NbN [P-6m2, hexagonal], one Cl atom captured by the Nb monovacancy, 6 N and 8 Nb around the chlorine atom by r²SCAN (remark: rough, from a coarse k-mesh) → relaxation volume 4.2 Å^3
ZB GaN containing 16.7% calcium and 16.7% tin (cation basis), zero external stress, random alloy modelled by one Ga32Ca8Sn8N48 SQS by r²SCAN (remark: not checked against measurements) → energy relative to the wurtzite phase 24.5 meV per formula unit
Ni2Al3 [P-3m1, trigonal], cadmium substituting for nickel, element-rich limits at μi = μi(pure element) or where a vacancy formation energy reaches zero, other compounds neglected by optB86b-vdW on r2SCAN geometries (remark: not checked against measurements) → dissolution energy of Cd from bulk Cd (Ni-rich) 2.55 eV, dissolution energy of Cd from bulk Cd (Al-rich) 1.01 eV
first intermediate in the aqueous cleavage of the Si-N bond of Si(NH2)(OH)2-NH2 (a cluster model of silicon nitride) by OH⁻ with N(CH3)4⁺, 3 further explicit waters, etchant at 1 mol/L, its parts already together, associative path; at this point: adduct by ωB97M-V/SMD//B3LYP-D4 → Si-N Wiberg bond order (bond to the leaving group) 0.71, partial charge on the central Si from IAO population analysis 1.79 e, leaving N atom charge (IAO) -1.01 e
the gas-phase dissociative electron attachment e⁻ + FeCpH(CO) → FeH(CO)⁻ + Cp by CCSD(T)//ωB97X-D3(BJ) (remark: not checked against measurements; some of this molecule's thresholds have a large triples correction) → thermochemical threshold at 0 K 2.48 eV
am-In2O3, O atom (bonded to 4 In at 2.14 to 2.41 Å), no defects, quench #6 by r2SCAN with semicore states (remark: such values missed their lab check; a learned potential made the glass) → ¹⁷O quadrupolar coupling constant C_Q -3.86 MHz
amorphous Al2O3 with 7.2 OH groups/nm², N atom (bonded to 2 H and C, and to Al of the surface; donating an H bond to O) of intact adsorbed (3-aminopropyl)triethoxysilane, surface coverage 0.45 nm⁻² by r2SCAN+rVV10 (remark: one small patch, and a learned potential made the glass; the surface is metastable, as it has a lower form) → internuclear distance of the nitrogen-hydrogen bond 1.02 Å, internuclear distance of the nitrogen-carbon bond 1.48 Å, N(adsorbate)-Al(surface) bond distance 2.01 Å, H···O distance of the donated hydrogen bond 2.07 Å, vertical position with respect to the top non-H surface atom prior to adsorption 0.1 Å
amorphous oxide of Ga and Zn in the atomic ratio 1:1, O atom (neighbours Ga at 1.83 Å (which has 4 O), Zn at 1.90 Å (3 O), Zn at 1.96 Å (4 O)), quenched, defect-free, sample ID 5, 1 eV broadening applied, energy calibrant: measured ZnO peak by r2SCAN with half a core hole (remark: not checked against measurements; a learned potential made the glass) → peak absorption cross section at the oxygen K edge (1st peak out of 2) 0.96 Mb, O K-edge XAS peak cross-section (peak 2 of 2) 1.17 Mb
Sn substituting for Ti in amorphous Ti47N33O20, averaged over sites by PBEsol on r2SCAN geometries (remark: not checked against measurements; a learned potential made the glass; only 2 sites gave a value; sites were chosen for an easy hop of the host's atom) → attractive interaction energy with a neighbouring Ti vacancy (negative if repulsive) 0.13 eV, ΔEa vs Ti self-diffusion, vacancy hop (barrier difference − binding) -0.66 eV
free-standing (001) slab of polar orthorhombic (Pca21) ZrO2 with 12 cation layers, P ∥ c, 1×2 cell, 1 O²⁻ moved (P− face → P+ face) per 53 Å² by r2SCAN+rVV10 (remark: not checked against measurements) → relative change in interlayer spacing from the bulk value for cation layers 9 and 10 (layer 1 at the positive face of the polarisation) 0.0 %, relative change in interlayer spacing from the bulk value for cation layers 10 and 11 (layer 1 at the positive face of the polarisation) 0.5 %, relative change in interlayer spacing from the bulk value for cation layers 11 and 12 (layer 1 at the positive face of the polarisation) 7.1 %
clean (10-10) facet of GaN, ordered monolayer of the phosphonic acid C12H27O3P (R-PO(OH)2 → RPO3H* + H*, R = dodecyl, H* on a surface anion), 4.06 molecules per square nanometre, with 2 in the computational cell by optB88-vdW on rev-vdW-DF2 geometries (remark: not checked against measurements; protons moved, so the layer isn't quite the equation's product) → average reaction energy per adsorbate (uncoated surface and gas as reference, negative = favourable) -5.76 eV
wurtzite AlN [P63mc], Ni on Al's site, charge -2, 1 unpaired electron by GGA-PBEsol → d(Ni–N) for the 2 closest N atoms 1.98 Å, interatomic distance r(Ni–N) to the 3rd closest N atom 2.00 Å, interatomic distance r(Ni–N) to the 4th closest N atom 2.27 Å
Ti [P63/mmc], K migration by the vacancy mechanism, on Ti's site, paired with a vacancy of Ti by RPBE on r2SCAN geometries (remark: the same calculation in r2SCAN missed its lab check on differences between solutes; a structure wasn't relaxed in its final electronic state) → activation energy of diffusion with equilibrium vacancies 2.23 eV, Ea for diffusion at constant cv 0.15 eV
amorphous Ga-Zn oxide (Ga:Zn = 2:1), O atom (bonded to 3 Ga; to 3 Ga and 1 Zn without the defect; 3.49 Å from the defect) at an O vacancy (charge 0; the missing O was bonded to 3 Ga; nearest metals Ga at 1.6 Å, Ga at 1.7 Å, Zn at 3.4 Å, Zn at 3.4 Å and Ga at 3.5 Å) by r²SCAN (remark: not checked against measurements; a learned potential made the glass; includes a lasting rearrangement of the glass; with the core hole its sign may differ) → initial-state O 1s binding energy relative to the average for oxygen in the defect-free film -0.53 eV, initial-state O 1s core-level binding energy shift relative to the same atom in the defect-free structure -0.03 eV
the reaction RhCl(CO)2* → RhCl(CO)* + CO* on Al/Rh-terminated RhAl(110) precovered with 5.9 CH3 per nm², 1.01 nm² cell by RPBE//rev-vdW-DF2 (remark: any barrier to entering the layer is left out) → TS energy vs. gas-phase reactant -0.32 eV
Au single adatom on wurtzite-structure ZnO (10-10), no adsorbates by GGA-PBEsol (remark: the same calculation in r2SCAN+rVV10 missed its lab check on metal adatoms) → atomic adsorption energy with respect to the isolated atom (negative means binding) -1.531 eV
gaseous ZnMe(OSiMe3), name: methyl(trimethylsiloxo)zinc by G0W0@ωB97X-D3(BJ)//ωB97X-D3(BJ) (remark: not checked against measurements) → ionisation energy of occupied level 14, counted from the highest, degenerate levels grouped 22.2 eV, ionisation energy of occupied level 15, counted from the highest, degenerate levels grouped 22.6 eV, ionisation energy of occupied level 16, counted from the highest, degenerate levels grouped 28.7 eV
amorphous oxide of In and Ga in the atomic ratio 3:1, O atom (neighbours Ga at 1.93 Å (which has 4 O), In at 2.14 Å (4 O), Ga at 2.22 Å (5 O), In at 2.24 Å (5 O)), no defects, quench #7 by r2SCAN ΔSCF (remark: not checked against measurements; a learned potential made the glass) → EB(O 1s) − ⟨EB(O 1s, defect-free film)⟩ 0.50 eV
Mo–O bond cleavage in MoO2(OH)-OMoO2OH (a cluster model of MoO3) by F⁻ in aqueous solution, 2 additional explicit water molecules, 1 M etchant, pathway in which the metal first binds the incoming group by ωB97M-V/SMD//B3LYP-D4 (remark: this method missed its lab check; includes the metal's uptake of water; the metal may hold too few waters; forms with a further bridge, which can be much lower, were left out) → complexation free energy at 25 °C (reactant complex minus separated reactants) -29.2 kJ/mol, free energy of TS1 (Mo–F formation with H transfer) relative to the isolated reactants at 25 °C -23.2 kJ/mol, ΔG(separated reactants → intermediate) at 25 °C, with the bond still intact and a new ligand other than water on the metal -62.6 kJ/mol, free energy of the second transition state (Mo–O bond breaking and hydrogen transfer) with respect to the isolated reactants at 25 °C -16.6 kJ/mol, product-complex free energy at 25 °C, referenced to the free reactants -37.4 kJ/mol
adsorbate-free (-111) face of monoclinic-phase HfO2, band of the symmetric C-H stretch of CH3 bonded to Si (the higher in wavenumber of 2 such; one mode per cell) at the reacting site after the step SiMe2(NMe2)2 → SiMe2(NMe2)* + NMe2*, cell area 1.3 nm² by rev-vdW-DF2 (remark: such values missed their lab check in r2SCAN+rVV10; the product may have lower forms) → harmonic frequency 2936 cm^-1
low-density amorphous SiO2, reaction Si-O + H2 → Si-H + H-O of one molecule with one Si-O bond, attack at the Si of one SiO4 unit, 1.61 Å bond taken as typical, leaving O shared by 2 Si with a bridging angle of 146° by transition-state theory on r2SCAN+rVV10 (remark: not checked against measurements; the glass is a bond-switching model; the attacked bond doesn't fully break; no tunnelling or back reaction) → decadic logarithm of the kinetic prefactor in s⁻¹ with the zero-point vibrational term at 25 °C 10.9, intrinsic rate constant at 400 °C with the molecule in place at the bond (log10 of the value in s⁻¹) -8.7, base-10 logarithm of the per-bond reaction rate in s⁻¹ under equilibrium with the gas phase (p = 1 bar, T = 400 °C) -13.0, decadic logarithm of the kinetic prefactor in s⁻¹ with the zero-point vibrational term at 400 °C 10.9, intrinsic rate constant at 900 °C with the molecule in place at the bond (log10 of the value in s⁻¹) -0.4, base-10 logarithm of the per-bond reaction rate in s⁻¹ under equilibrium with the gas phase (p = 1 bar, T = 900 °C) -4.7
hexagonal La2O3 [P-3m1], Y on La's site next to interstitial H, charge +1, C1 symmetry, local vibrational mode: the 2nd highest of 3, a bend or wag of H across its bond to O by r²SCAN → change in harmonic wavenumber upon deuteration at the defect's H site -328.1 cm^-1, harmonic isotopic frequency ratio ω_H/ωD (D substituted for the H atom of the defect) 1.403
amorphous indium gallium zinc oxide with an atomic ratio of In:Ga:Zn = 10:1:1, O atom (bonded to 3 In and 1 Ga; 3.08 Å from the defect) at an O vacancy with one H 2.5 Å away (charge -1; as H on metal; the missing O was bonded to 2 In and 1 Ga; the metals nearest to the vacant site are In at 1.4 Å, Ga at 1.6 Å, In at 2.2 Å, In at 3.2 Å and In at 3.5 Å) by LAK on r2SCAN geometries (remark: such values missed their lab check; a learned potential made the glass; metals trap two of the electrons, and in HSE06 such forms are almost never as stable as charge +1) → ¹⁷O quadrupolar coupling constant C_Q -3.45 MHz
the reaction HCHO* → HCO* + H* on Rh(111) precovered with 3.0 CH2CHCH2 per nm², 1.01 nm² cell by harmonic transition-state theory on optB88-vdW//rev-vdW-DF2 (remark: the same calculation in rev-vdW-DF2 missed its lab check on clean surfaces' barriers) → decadic logarithm of the forward rate coefficient in s⁻¹ at 200 °C 12.4, decadic logarithm of the forward rate coefficient in s⁻¹ at 300 °C 12.6, decadic logarithm of the forward rate coefficient in s⁻¹ at 400 °C 12.7, log10 of the backward rate constant in site⁻¹ s⁻¹ at 300 °C and unit coverages 7.2
the reaction Si3H8* → SiH3SiH2SiH2* + H* on Ni-terminated δ-Ni2Si(100) (axes b < a < c) precovered with 2.9 PF3 per nm², 1.05 nm² cell by harmonic transition-state theory on optB88-vdW//rev-vdW-DF2 (remark: the same calculation in rev-vdW-DF2 missed its lab check on clean surfaces' barriers; the layer rearranges into a higher form than its reference, and a lower one may exist; an adsorbate has partly split; it may split as it lands) → decadic logarithm of the forward rate coefficient in s⁻¹ at 200 °C 12.6, decadic logarithm of the forward rate coefficient in s⁻¹ at 300 °C 12.7, decadic logarithm of the forward rate coefficient in s⁻¹ at 400 °C 12.8
rock-salt MgO, complex formed by fluorine substituting for oxygen and gallium substituting for magnesium, charge +1, spin 1/2, about C4v symmetry, nucleus: O with 6 Mg at 2.07 to 2.14 Å, 3.67 Å from the atom with the most spin, mean of 4 alike by HSE (remark: this charge is never the stable one) → ¹⁷O principal hyperfine coupling constant (smallest in magnitude) -4.27 MHz, oxygen-17 hyperfine interaction tensor eigenvalue with the middle absolute value -4.27 MHz, ¹⁷O principal hyperfine coupling constant (largest in magnitude) -5.80 MHz, core spin-polarisation contribution to A_iso(¹⁷O) 0.14 MHz
zircon-type ZrSiO4, silicon vacancy defect, μ_tot(q = 0) = 2 μB, μ_tot(q = -1) = 1 μB by DD-r2SCAN (remark: the same atoms are lower as another defect) → ΔQ (0/-1) 2.63 amu^½ Å, largest shift in atomic position between the relaxed 0 and -1 charge states 0.34 Å
aqueous equilibrium [MoO3(HPO4)]²⁻ + H3PO4 + H2O ⇌ [MoO2(HPO4)(H2PO4)(OH)(H2O)]²⁻, ligand, in any protonation state: phosphate by ωB97M-V/SMD//B3LYP-D4 with no outer waters (remark: not checked against measurements, and ωB97M-V/SMD's mean absolute error on binding constants is 9.3 log units) → log K at 25 °C 3.8, standard Gibbs free energy change for the reaction at 25 °C -21.5 kJ/mol
Y_Hf substitution in the TiN(001)/amorphous HfO2/TiN(001) sandwich, 2.4 angstrom from the electrode's outer atomic plane at interface no. 1, bonding partners 1 N and 5 O, 8.6×10¹³ per square centimetre by r²SCAN (remark: one site in one model; not checked against measurements) → formation energy at the electrode Fermi level, referenced to hcp Y and hcp Hf -0.75 eV
GaSb [F-43m], in tension along [210], other stresses relaxed by r²SCAN → volume change at 15% tensile strain 7.3 %, volume change at 17.5% tensile strain 8.1 %, volume change at 20% tensile strain 8.7 %, volume change at 22.5% tensile strain 8.2 %, volume change at 25% tensile strain 7.4 %, volume change at 27.5% tensile strain 5.3 %
amorphous indium gallium zinc oxide with an atomic ratio of In:Ga:Zn = 2:1:1, O atom (neighbours In at 2.07 Å (which has 5 O), In at 2.23 Å (6 O), In at 2.27 Å (6 O), In at 2.39 Å (5 O); 2.26 Å from the defect) at an O vacancy (charge +2; the missing O was bonded to 3 In and 1 Ga; nearest metals In at 2.2 Å, In at 2.3 Å, Ga at 2.4 Å, In at 2.5 Å and In at 3.3 Å) by r2SCAN ΔSCF (remark: not checked against measurements; a learned potential made the glass; without the cell's charged background, about 0.2 eV higher per unit of positive charge) → EB(O 1s) − ⟨EB(O 1s, defect-free film)⟩ 0.14 eV
hydroxylated anatase TiO2(001) surface with a terminal OH density of 4.7 nm⁻², reaction O-Ti(OiPr)3* → O-TiH(OiPr)2* + Me2C=O (β-hydride elimination; following O-H* + Ti(OiPr)4 → O-Ti(OiPr)3* + iPrOH; the grafted Ti is bonded to one O and one OH of the surface), 1.28 nm² surface cell by RPBE//r2SCAN+rVV10 (remark: not checked against measurements) → net reaction energy to the desorbed, separated products 1.86 eV, ΔE_rxn (separated products, best site found) 1.30 eV, energy of reaction to the adsorbed products (desorption not included) 2.21 eV, E_des (product) -0.35 eV